compound  symmetry  method  remark  result
Ni2LiH4  #63  r²SCAN  -  energy above competing phases 25 meV/atom; states at Fermi level 0.15 per eV per atom
Ir2Pt8Te3Se17  #6  r²SCAN  -  energy above competing phases 28 meV/atom
HgNbS2  P63/mmc  rev-vdW-DF2  with spin-orbit coupling  energy above competing phases 33 meV/atom
MgTa2O4  Pnnm  r²SCAN  with spin-orbit coupling  energy above competing phases 53 meV/atom
ZrPdPt2  Cmcm  r²SCAN  -  energy above competing phases 5 meV/atom
Co7ZnB4  Amm2  r²SCAN  -  energy above competing phases 70 meV/atom; states at Fermi level 0.47 per eV per atom
CuBe3AlO5  R3m  r²SCAN+U  -  energy above competing phases 7 meV/atom
Ga4Mn12MgNa3K3As12Te4  #164  r²SCAN  -  energy above competing phases 103 meV/atom; states at Fermi level 0.05 per eV per atom
WCdKTe2Cl3  #143  r²SCAN+rVV10  with spin-orbit coupling  energy above competing phases 72 meV/atom
Ga3ZnKP4  #160  r²SCAN  -  energy above competing phases 77 meV/atom; cohesive energy 3.18 eV/atom
YCa2C6  #12  r²SCAN  -  energy above competing phases 78 meV/atom; states at Fermi level 0.15 per eV per atom
ScYTe2Se2  #2  r²SCAN  -  energy above competing phases 74 meV/atom
Sn2CuIrRhZr2Li  #115  r²SCAN+rVV10  with spin-orbit coupling  energy above competing phases 51 meV/atom
GaPd2Li  #139  r²SCAN  -  energy above competing phases -63 meV/atom; states at Fermi level 0.22 per eV per atom
Sn2PbGeTe4  #8  r²SCAN+rVV10  -  energy above competing phases 21 meV/atom
IrAuAg2S4  #55  HSE06  -  energy above competing phases 31 meV/atom